We ran DFT (r2SCAN) on MgScTi (P4/nmm) and found that its density of states N(E) averaged over approximately E_F ± 0.2 eV is 1.127 states/eV per atom, its direction-averaged Drude plasma frequency is 3.139 eV, its unscreened plasma energy in the basal plane is 3.572 eV, its c-axis Drude plasma frequency is 2.013 eV, its orientation-averaged ρλ product is 15.93 10⁻¹⁶ Ω m² and its ρλ figure of merit for basal-plane transport is 12.56 10⁻¹⁶ Ω m².